hybrid DFT (HSE06) gives Sn5S6 (C2/m, no. 12) a theoretical band gap of 0.00 eV.
DFT (r2SCAN) gives BaPdAs2 (Cmcm) a net magnetic moment of 0.00 μB/atom.
Boltzmann equation in r2SCAN predicts that GePN3 (Cc) (temperature: 300) has a mean lattice thermal conductivity at 300 K by the Boltzmann equation in r2SCAN of 51.05 W/(m K), a lattice thermal conductivity in its worst direction at 300 K by the Boltzmann equation in r2SCAN of 43.95 W/(m K), a ratio of the best direction's lattice thermal conductivity to the worst's at 300 K by the Boltzmann equation in r2SCAN of 1.32, a mean width of the phonons, as a share of their frequency, in r2SCAN at 300 K of 0.5 % and a share of the lattice thermal conductivity that is tunnelling between modes in r2SCAN at 300 K of 0.17 %.
r2SCAN+rVV10 predicts that Ba2Mn2Bi2O (P63/mmc) has a density of 6.85 g/cm³, an energy above competing phases of -39 meV/atom and a cohesive energy of 4.03 eV/atom.
optB86b-vdW gives silicon monotelluride (SiTe) (Cmc21, no. 36) a density of 4.58 g/cm³ and an energy above competing phases of 42 meV/atom.
DFT (r2SCAN) gives ZnAlON (Pmn21, no. 31) a net magnetic moment of 0.00 μB/atom.
DFT (PBEsol) predicts that the WRh(001) surface (Pmma, no. 51) has a work function of 5.02 eV.
r2SCAN, static, by perturbation theory predicts that hexagonal rubidium hexafluorogermanate (P63mc, no. 186) has a largest static d for like polarisations of 0.07 pm/V and a powder-averaged static d of 0.0575 pm/V.
optB86b-vdW gives C3S2 (Cmce) a net magnetic moment of 0.00 μB/atom.
r2SCAN+U with the gap of HSE06, with independent particles predicts that Cu5V2O10 (P21/c, no. 14) has a film's extinction coefficient k at 193 nm of 1.04 and a film's refractive index n at 193 nm of 2.34.
DFT (r2SCAN) gives CuZn2F5 (Cmcm, no. 63) a net magnetic moment of 0.00 μB/atom.
r2SCAN+rVV10 gives GeSb4S4 (P-3m1) a net magnetic moment of 0.00 μB/atom.
DFT (r2SCAN) predicts that Cu3Ga3SiSe8 (P-4, no. 81) has a formation energy of -0.56 eV/atom.
DFT (r2SCAN) gives Ca2Rh3Al (R-3m) a bulk modulus of 115 GPa.
hybrid DFT (HSE06) gives Zn2TiON2 (Cmc21, no. 36) a theoretical least direct gap of 3.37 eV.
Boltzmann equation in r2SCAN+U predicts that MgVO3 (P-1, no. 2) (temperature: 300, grain: 50) (remark: without scattering by spins) has a mean lattice thermal conductivity at 300 K by the Boltzmann equation in r2SCAN+U of 11.40 W/(m K), a lattice thermal conductivity in its worst direction at 300 K by the Boltzmann equation in r2SCAN+U of 10.68 W/(m K), a ratio of the best direction's lattice thermal conductivity to the worst's at 300 K by the Boltzmann equation in r2SCAN+U of 1.20 and a mean lattice thermal conductivity in r2SCAN+U at 300 K in grains of 50 nm of 6.4 W/(m K).
r2SCANh predicts that ErBiO3 (R3c, no. 161) has a volume of 15.6 Å³/atom.
HSE06 with spin-orbit coupling predicts that silicon monoselenide (SiSe) (Cmc21, no. 36) has a theoretical band gap of 1.01 eV.
Meep, on r2SCAN gives U2Rh12Si7 (P-3) a wire-grid extinction ratio at 365 nm of 26.4 dB and a wire-grid transmittance at 365 nm of 65 %.
r2SCAN, with independent particles predicts that YCo3Ni2 (P6/mmm, no. 191) has a film's extinction coefficient k at 365 nm of 2.90 and a film's refractive index n at 365 nm of 1.73.
the Bethe-Salpeter equation for an X-ray absorption spectrum (on r2SCAN's bands) gives Ba3Si2B6O16 (P-1, no. 2) a cross-section at the first peak of the O K edge by the Bethe-Salpeter equation of 1.55 Mb.
G0W0 from r2SCAN, with spin-orbit coupling where it matters, at 300 K predicts that STAS (Sr3Al3TaSi2O14) has a density-of-states mass of the holes by G0W0 of 8.09 mₑ.
r2SCAN+rVV10 gives CrB-type yttrium monosilicide a net magnetic moment of 0.00 μB/atom.
AMSET without the carriers' screening of phonons (r2SCAN's bands fitted to HSE06's, with spin-orbit coupling) predicts that BaCu2GeS4 (P3121) has a share of polar phonons in the pure crystal's scattering of electrons at 600 K of 95 %, a ratio of the best axis's peak power factor with electrons at 600 K by AMSET to the worst axis's at that doping of 1.1, a peak power factor with electrons at 600 K by AMSET along the best axis of 8.6 μW/(cm K²), a conductivity with 10¹⁹ electrons per cm³ at 600 K by AMSET of 38 S/cm and a mobility with 10¹⁹ electrons per cm³ at 600 K by AMSET of 24 cm²/(V s).
DFT (r2SCAN) predicts that Heusler Rh2MnSn has a density of 10.31 g/cm³, a cohesive energy of 4.94 eV/atom and a states at Fermi level of 0.29 per eV per atom.
hybrid DFT (HSE06) gives RhTaO4 (I41md) a theoretical band gap of 2.73 eV.
DFT (r2SCAN) gives La6FeSn2 (P-62m) a largest atomic moment of 2.87 μB, a magnetisation of 0.00 T, a size of the spin polarisation at Fermi level of 0.00 % and a lead of parallel spins over the best other order of -248 meV per magnetic atom.
DFT (r2SCAN) predicts that ErPdIn (P-62m, no. 189) has a volume of 21.2 Å³/atom.
DFT (r2SCAN) predicts that monoclinic strontium aluminate has an electronic permittivity of 2.75, a lowest optical vibration of 71 cm⁻¹, a highest vibration at Γ, with the longitudinal shift of 938 cm⁻¹ and a polar coupling factor 1/ε∞ − 1/ε0 of 0.250.
the Boltzmann equation for a metal (r2SCAN, scaled by Ziman's formula, with PBEsol's spin-orbit correction) predicts that AcPd2Bi2 (P21/m) has a phonon-limited resistivity at 77 K by Ziman's formula in r2SCAN, with any correction for spin-orbit coupling of 17.26 μΩ cm.
Boltzmann equation in the hybrid HSE06 predicts that MnFeGaO4 (Imma, no. 74) (remark: without scattering by spins) has a ratio of the best direction's lattice thermal conductivity to the worst's at 300 K by the Boltzmann equation in HSE06 of 1.05, a lattice thermal conductivity in its worst direction at 300 K by the Boltzmann equation in HSE06 of 14.37 W/(m K) and a mean lattice thermal conductivity in HSE06 at 300 K of 14.72 W/(m K).
G0W0 from r2SCAN predicts that sodium manganese dioxide (NaMnO2) (Pmmn, no. 59) (start: r²SCAN) has a band gap by G0W0 from r2SCAN of 3.15 eV, a least direct gap within one spin by G0W0 from r2SCAN of 3.22 eV, a splitting of the conduction edge between the spins by G0W0 from r2SCAN of 0.00 eV and a splitting of the valence edge between the spins by G0W0 from r2SCAN of 0.00 eV.